Computed values

formula	symmetry	system	theory	result
TiAlN2	P4/mmm	-	PET-OMAD-S (machine-learned potential)	softest optical mode frequency at q = 0 (negative if unstable) 279.6 1/cm
CaPd₂Si₂	No. 139	-	DFT-r2SCAN	ρλ product along [001] 11.52 10⁻¹⁶ Ω m²
AlBNAs	No. 160	+2.4% biaxial strain in the (10-10) plane	DFT-PBEsol	atomic volume 12.9 Å³ per atom
YPd2Sn	Fm-3m	-	LAK	ΔHf -0.79 eV per atom